Computed values

compound	case	method	remark	coating-induced spin moment change of the ferromagnetic slab [μB per molecule]
clean Ni(111) single-crystal surface	ordered monolayer of the thiol C12H26S (R-SH → RS* + ½ H2, R = dodecyl), packing density 5.5 molecules/nm², 2 per supercell	r2SCAN+rVV10 on rev-vdW-DF2 geometries	not checked against measurements; uncertain by about 0.2 μB; not fully relaxed	-0.3
bare Co(0001)	ordered monolayer of the thiol C11H22S (R-SH → RS* + ½ H2, R = undec-10-enyl), 4.76 molecules per nm², 1 per cell	BEEF-vdW on rev-vdW-DF2 geometries	not checked against measurements; uncertain by about 0.2 μB	-0.5